PBEsol predicts that Ba2NbO6Sn (space group P4/mmm) (remark: doubtful) has a density of states N(E) averaged over approximately EF ± 0.2 eV of 0.151 states/eV per atom.